Computed values

TeS<sub>2</sub> in C2 by evGW0@r²SCAN => calculated band gap E<sub>g</sub> 1.99 eV
HgI<sub>2</sub>, neutral mercury vacancy (VHg) in a sheet, 24-atom cell by DFT-HSE06 (remark: doubtful) => ionization energy 6.85 eV
Ag<sub>2</sub>SrGeS<sub>4</sub> in I222 by DFT-HSE06 => E<sub>f</sub> -0.86 eV/atom
ZnRh<sub>2</sub>B in Cmcm, (1 1 0) surface plane, 13.9 Å film by DFT-r2SCAN => density of states within about 0.2 eV of the Fermi energy 0.362 states/eV per atom
MoVAs<sub>4</sub> in Cm, (0 1 0) surface plane, 9.8 Å film by BEEF-vdW => E<sub>vac</sub> − E<sub>F</sub> 4.78 eV
Sn<sub>6</sub>V<sub>6</sub>Hf in P6/mmm by optB88-vdW => density of states within about 0.4 eV of the Fermi energy 0.670 states/eV per atom
SrMgAl4 in P6/mmm, (10-10) surface, 4.0 Å film by r²SCAN+SOC => γ<sub>surf</sub> 0.99 J/m²
SnHgCuAgS<sub>4</sub> in I-4, indium-on-tin substitution (InSn), 1 in 4 by DFT-HSE06 => calculated largest spacing between adjacent energy levels near the Fermi level 0.784 eV, calculated occupied-unoccupied gap 0.000 eV
InMnTi<sub>2</sub> in P4/mmm, (1 1 0) surface plane, 6.4 Å film by WC => E<sub>vac</sub> − E<sub>F</sub> 4.15 eV
IrPt8 in I4/mmm, (001) surface, 3.9 Å film by DFT-r2SCAN => nearest-neighbor distance averaged over all atoms 2.610 Å, film thickness measured between the outermost atomic centers 2.456 Å, minimum interatomic distance 2.606 Å
Mg2VI6 in P-31m, neutral I vacancy, 27-atom cell by HISS => calculated occupied-unoccupied gap 1.319 eV, net spin magnetization integrated over the cell 10 μ_B, largest local magnetic moment (spin contribution) 3.061 μ_B
WMo4S4Se6 in Cm, sheet, 2 layers by HSE06+D3(BJ) (remark: doubtful) => ionization energy 5.85 eV
CuZnGa<sub>2</sub>In<sub>2</sub>O<sub>8</sub> in Pm by DFT-r2SCAN => net spin moment 0.07 μ_B/atom
Zr<sub>2</sub>HfSrN<sub>4</sub> in R3m, titanium-on-zirconium substitution (TiZr) (site 2 of 2), 1 in 8 by DFT-r2SCAN => substitution energy 0.67 eV
GaFe<sub>3</sub>Si<sub>2</sub> in P6/mmm by DFT-PBEsol => E<sub>f</sub> -0.39 eV/atom
In<sub>2</sub>ZnAg<sub>2</sub>S<sub>5</sub> in Cm, (0 1 0) surface plane, 7.9 Å film by DFT-r2SCAN => ionization energy 5.77 eV
GaLa<sub>2</sub>Te in Cmcm, cadmium-on-gallium substitution (CdGa), 1 in 8 by DFT-r2SCAN => lattice parameter a 4.652 Å, b lattice parameter 24.55 Å, unit-cell parameter c 4.459 Å, average distance from the dopant site to its 2 nearest neighbors 2.940 Å, volume change per atom 0.754 %
Cr<sub>2</sub>MnGeSe<sub>6</sub> in R3, neutral interstitial chromium (Cr<sub>i</sub>), 30-atom cell by PBEsol+DMFT => largest local d moment surviving at long times in the paramagnet 4.247 μ_B, maximum instantaneous local moment of a d shell 4.318 μ_B
Pd<sub>12</sub>TiZr<sub>3</sub> in P-3m1 by v2-sregTM => density of states within about 0.4 eV of the Fermi energy 0.275 states/eV per atom
USiS in P4/nmm, neutral silicon vacancy (VSi), 24-atom cell, from the pure elements by DFT-r2SCAN (remark: doubtful: it includes the strain energy of another functional's geometry) => formation enthalpy 1.55 eV
BaP<sub>2</sub>O<sub>4</sub>H<sub>4</sub> in Ccce by HSE06+D3(BJ) => calculated largest spacing between adjacent energy levels near the Fermi level 6.564 eV, calculated occupied-unoccupied gap 6.564 eV
YIn7 in Fm-3m by DFT-r2SCAN => lattice parameter a 9.366 Å
LaRuIrP2 in P4/nmm, neutral H interstitial, 30-atom cell, from the pure elements by optB88-vdW (remark: doubtful: it includes the strain energy of another functional's geometry) => formation enthalpy 0.63 eV
ZnCdSeTe in Cc, (0 1 0) surface plane, 17.2 Å film by HISS => calculated minimum direct band gap 2.440 eV